Simulation summary

| crystal | symmetry | system | theory | result |
|---|---|---|---|---|
| La₄V₃O₁₂(PO₄) | P1 | (010) surface | r2SCAN | surface energy σ 0.63 J/m² |
| Sr₂ZnUO₆ | P2₁/c | - | r2SCAN | shear modulus 46 GPa; Young's modulus 122 GPa |
| x-dicalcium silicate | P2₁/c | - | HSE06 | calculated min. direct gap 6.13 eV |
| Li48MoO22N | Pm | - | r2SCAN | calculated density 2.26 g cm⁻³; decomposition energy ΔE_d (compound minus competing phases) 200 meV/atom; crystal binding energy relative to isolated atoms 3.71 eV/atom |
| CoNi₂OsIr₄Pt₂ | P4/mmm | - | r2SCAN | shear modulus 160 GPa; Young's modulus 404 GPa |
| Sr₂₁Eu₂O₂₄ | P2/m | - | r2SCAN | average volume per atom 17.3 Å³/atom |
| Na₇Mg₈CdOF₂₃ | Pm | - | r2SCAN+rVV10 | self-trapped hole (STH) binding energy 1.61 eV; hole polaron level above the VBM 3.21 eV |
| NdOsGeSi2 | I4mm | (112) surface | r2SCAN | surface energy σ 1.49 J/m² |
| diselenium pentoxide | P2₁/c | As(Se) | the study of a defect (r2SCAN+rVV10, against HSE06's band edges, with one trapped carrier's self-interaction removed) | dopant E_form (mid-gap Fermi level) -0.16 eV |
| Mg₃Ni₂ | P2₁/m | - | r2SCAN | average volume per atom 16.1 Å³/atom |
| Ta₈AsS | P4mm | - | r2SCAN | formation energy from the elements -0.33 eV/atom |
| InV₅O₈ | C2/m | - | r2SCAN | shear modulus 26 GPa; Young's modulus 65 GPa |